Computed values

Within ωB97X-D3(BJ), gaseous CF3CH=CF2⁺ (doublet, cation of: 1,1,3,3,3-pentafluoropropene) is found to have a minimum Hirshfeld charge on a single F atom of -0.03 e, a most positive F net atomic charge by Hirshfeld partitioning of 0.10 e, a min. Hirshfeld charge, single C atom (no C–H bond) of 0.25 e, a max q_Hirshfeld(C not bonded to H) of 0.36 e, a net Hirshfeld charge on the CH fragment of 0.24 e and a lowest Hirshfeld spin population on a single F atom of 0.00.
A defect pair of interstitial hydrogen and carbon replacing silicon in alpha-quartz SiO2 in P3221 (charge -1, C1 symmetry, local vibrational mode: the 3rd highest of 6, a bend or wag of H across its bond to C) was studied in HSE06 at r²SCAN's lattice, where its harmonic frequency equals 1468 1/cm.
the reaction Ni(CO)* → Ni* + CO* on Al/Ni-terminated NiAl(110) was studied in harmonic transition-state theory on optB88-vdW//rev-vdW-DF2 (remark: the same calculation in rev-vdW-DF2 missed its lab check on barriers), where its log10 of the forward rate constant in s⁻¹ at 200 °C equals 4.5, its log10 of the forward rate constant in s⁻¹ at 300 °C equals 5.9, its log10 of the forward rate constant in s⁻¹ at 400 °C equals 6.8 and its lg(k_rev/s⁻¹) at 300 °C, site-normalised, unit coverages equals 10.3.
Within ωB97X-D3(BJ), gaseous MnH(CO)4⁺ (quartet, cation of: tetracarbonylhydridomanganese) (remark: a ground state's spin is unsure) is found to have a lowest net spin Nα − Nβ on one CO ligand (Hirshfeld partitioning) of 0.03 and a highest integrated spin density on one carbonyl ligand (Hirshfeld partitioning) of 0.09.
Within r²SCAN, an O atom (bonded to 1 Ga and 2 Zn; 3.28 Å from the defect) at interstitial H (charge -1; as a hydroxyl; nearest metals In at 2.4 Å, In at 2.6 Å, Zn at 2.6 Å, In at 2.6 Å and In at 3.3 Å) in amorphous InGaZnO_x (In/Ga/Zn molar ratio 2/1/1) (remark: such values missed their lab check; a learned potential made the glass; it may ionize in a larger cell; metals trap two of the electrons, and in HSE06 such forms are almost never as stable as charge +1) is found to have a ¹⁷O quadrupolar coupling constant C_Q of 5.32 MHz and a η (EFG) of 0.42.
Within HSE, a defect pair of silicon replacing gallium and nitrogen replacing oxygen in InGaZnO4 in P2/m (Ga and Zn ordered in rows, charge +1, spin 1/2, on the O site with 2 Ga and 2 Zn at a mean 2.03 Å, about C1 symmetry, nucleus: Si with 3 O at 1.64 to 1.69 Å and 1 N at 1.76 Å, part of the defect, 1.76 Å from the atom with the most spin) (remark: the isotropic part lacks core polarization) is found to have a Si-29 contact hyperfine constant of 35.2 MHz and an A_dip(²⁹Si) (A∥ = A_iso + 2A_dip) of -0.53 MHz.
Within ωB97M-V//PBE0-D3(BJ), gaseous Co(EtCp)2 (remark: a ground state's spin is unsure) is found to have an energy of the quartet relative to the doublet of 18.5 kJ/mol.
Within scalar-relativistic MP2, the lithium–strontium neutral-atom pair in isolation (lowest electronic state found, relative to the separate atoms) (remark: not checked against measurements; less sure, as one determinant describes the pair poorly) is found to have an interatomic potential at 1.3 Å of 13.52 eV, an interatomic potential at 1.4 Å of 10.04 eV, an interatomic potential at 1.5 Å of 7.662 eV and an interatomic potential at 1.6 Å of 6.020 eV.